Calculated properties

r2SCAN with a full core hole predicts that an O atom (of a hydroxyl; neighbours In at 2.15 Å (which has 5 O), In at 2.20 Å (6 O), In at 2.25 Å (6 O); H at 0.986 Å; 0.99 Å from the defect) at interstitial H (charge +1; as a hydroxyl; nearest metals In at 2.5 Å, In at 2.7 Å, Ga at 2.7 Å, In at 2.7 Å and In at 2.9 Å) in amorphous indium-gallium oxide (2:1 In:Ga) (remark: such values missed their lab check; a learned potential made the glass) has an oxygen K-edge absorption threshold shift ΔE relative to the same atom in the absence of the defect of 2.39 eV and a ΔE_centroid (O K-edge XAS, relative to the same atom without the defect) of 1.11 eV. LAK with a full core hole on r2SCAN geometries predicts that an O atom (neighbours Ga at 1.84 Å (which has 3 O), Ga at 1.86 Å (4 O), Zn at 1.87 Å (4 O); 2.96 Å from the defect) at an O vacancy (charge 0; the missing O was bonded to 3 Ga; nearest metals Ga at 1.5 Å, Ga at 1.6 Å, Ga at 2.2 Å, Ga at 3.4 Å and Ga at 3.7 Å) in amorphous Ga-Zn oxide (Ga:Zn = 5:1) (remark: such values missed their lab check; a learned potential made the glass) has an oxygen K-edge absorption threshold shift ΔE relative to the same atom in the absence of the defect of -0.12 eV and a ΔE_centroid (O K-edge XAS, relative to the same atom without the defect) of -0.15 eV. LAK with a full core hole on r2SCAN geometries predicts that an O atom (of a hydroxyl; neighbours In at 2.15 Å (which has 5 O), Zn at 2.30 Å (5 O), In at 2.42 Å (5 O); H at 0.974 Å; 0.97 Å from the defect) at interstitial H (charge +1; as a hydroxyl; nearest metals Zn at 2.6 Å, In at 2.6 Å, In at 2.7 Å, Zn at 2.9 Å and Ga at 3.2 Å) in non-crystalline InGaZnO₄ formed by cooling at 270 kelvin per picosecond (remark: such values missed their lab check; a learned potential made the glass; includes a lasting rearrangement of the glass) has an oxygen K-edge absorption threshold shift ΔE relative to the same atom in the absence of the defect of 1.78 eV and a ΔE_centroid (O K-edge XAS, relative to the same atom without the defect) of 0.61 eV.